With VASP (mBJ), we obtain for a 1.25-micrometre layer of Al₃InP₄ containing 1 × 10¹⁵ dopant atoms per cubic centimetre (remark: an upper limit) a base-10 logarithm of the tunnel current density at breakdown of -20 A/cm².